Calculated properties

Compound & Symmetry & System & Functional & Remark & Result \\
\hline
the gas-phase dissociative electron attachment e⁻ + Sc(iPr)Cl2 → ScCl2⁻ + iPr & - & - & r2SCAN-D4//ωB97X-D3(BJ) & not checked against measurements & thermochemical threshold energy at 0 K 1.18 eV \\
CHCCHCCH* dissociation to CHCCHCC* + H* at the (100) surface of iridium & - & - & harmonic transition-state theory on RPBE//rev-vdW-DF2 & - & log10 of the forward rate constant in s⁻¹ (200 °C) 3.6; log10 of the forward rate constant in s⁻¹ (300 °C) 5.3; log10 of the forward rate constant in s⁻¹ (400 °C) 6.5; log10 of the backward rate constant in s⁻¹ (300 °C, per site at unit coverages) 6.8 \\
gas-phase electron-impact dissociative ionization Cr(CO)$_{5}$(N$_{2}$) + e⁻ → N$_{2}$⁺ + Cr(CO)$_{5}$ + 2e⁻ & - & - & B2GP-PLYP-D3(BJ)//ωB97X-D3(BJ) & this method's mean absolute error is over its lab check's limit & thermochemical threshold energy at 0 K 16.67 eV \\
orthorhombic Hf0.5Zr0.5O2(100) on amorphous SiO2 & - & Hf atom (bonded to 1 H at 1.90 Å and 7 O at 2.02 to 2.54 Å; bonded to the added H; 0.8 Å into the orthorhombic Hf0.5Zr0.5O2 from the interface) at an O vacancy with added 2 H (charge 0; 0.9 Å into the orthorhombic Hf0.5Zr0.5O2 from the interface) in a stack & HSE06 ΔSCF & atoms' shifts narrowly missed their lab check; one small model of the interface; the alloy is an ordered stand-in; the frozen core made Hf's shifts 21% too large in test molecules & core-level Hf 4f binding-energy shift (relative to the same atom without the defect) 0.05 eV \\
amorphous GaZnO_x (Ga/Zn = 2/1) & - & O atom (bonded to 3 Ga; 3.61 Å from the defect) at interstitial H (charge -1; as H on metal; nearest metals Ga at 1.5 Å, Ga at 3.3 Å, Zn at 3.3 Å, Ga at 3.3 Å and Ga at 3.4 Å) & HSE06 on r2SCAN geometries & such values missed their lab check; a learned potential made the glass; usually not the lowest form at this charge; includes a lasting rearrangement of the glass & quadrupole coupling C_Q of ¹⁷O 6.28 MHz \\
m-hafnia & - & Al$_{Hf}$-W$_{Hf}$ associate, charge -2, spin 3/2, about C1 symmetry, nucleus: W with 6 O at 2.02 to 2.23 Å, part of the defect and with the most spin & PBEsol on HSE06 geometries & - & net spin on the atom (in its Voronoi cell) 2.076 electrons \\
amorphous mixed oxide of indium, gallium and zinc in the atomic proportions 3:2:1 & - & O atom (bonded to 2 In and 2 Ga; 3.64 Å from the defect) at interstitial H (charge -1; as a hydroxyl; nearest metals Ga at 2.4 Å, In at 2.8 Å, Zn at 2.9 Å, Zn at 3.0 Å and Ga at 3.6 Å) & r2SCAN & such values missed their lab check; a learned potential made the glass; it may ionize in a larger cell; metals trap two of the electrons, and in HSE06 such forms are almost never as stable as charge +1; includes a lasting rearrangement of the glass & quadrupole coupling C_Q of ¹⁷O 2.16 MHz; field-gradient asymmetry η 0.40 \\
reorganized amorphous Si$_{3}$N$_{4}$ network with fluorine and NH present & - & one impact of a neutral 15 eV Ar atom, incident along the normal, on a line that passes 1.77 Å from H 0.7 Å above the top and 1.30 Å from N at the top, slab at 0 K, depths below the host's highest atom, negative above it & r2SCAN molecular dynamics & one trajectory, not a mean; a learned potential made the glass & gain in potential energy (at 236.8 fs) 4.32 eV \\
amorphous InGaO_x (In/Ga = 1/5) & - & O atom (bonded to 1 In and 2 Ga; 3.74 Å from the defect) at interstitial H (charge +1; as a hydroxyl; nearest metals Ga at 2.4 Å, Ga at 2.5 Å, Ga at 2.6 Å, In at 2.8 Å and Ga at 2.8 Å) & LAK on r2SCAN geometries & such values missed their lab check; a learned potential made the glass & quadrupole coupling C_Q of ¹⁷O 4.72 MHz \\
Mo(110), with half a layer of O in threefold hollows (2×1) & - & one impact of a neutral 50 eV Ar atom, incident along the normal, aimed at a point 0.1 Å from the highest Mo atom, on a line that passes 1.77 Å from O 1.1 Å above the top and 1.78 Å from O 1.1 Å above the top, slab at 0 K & PBEsol on r2SCAN geometries & not checked against measurements; one trajectory, not a mean & lasting energy change (of the relaxed slab and whatever left it, at rest, over the untouched slab and the free projectile) 0.72 eV \\
SiH2I2 + SiF2 → SiH2ISiF2I (insertion, gas phase) & - & - & CCSD(T)//ωB97X-D3(BJ) & the same calculation in ωB97M-V missed its lab check on activation energies; its basis overbinds saddles with such heavy atoms, so the barrier is probably too low & activation enthalpy at 298 K (from separated reactants, singlet path) 57.0 kJ/mol \\
cobalt disilicide & Fm$\bar{3}$m, No. 225 & platinum diffusion by exchange with a vacancy, starting from Pt on Si's site and a vacancy of Si, whose lowest pair has Pt moved to Co's site & PBEsol on r2SCAN geometries & not checked against measurements; a structure wasn't relaxed in its final electronic state; an upper bound; activation energies built on it missed their lab check & migration barrier (in all three dimensions) 1.91 eV; top of the highest hop in which the guest moves (above the lowest guest-vacancy pair) 1.91 eV \\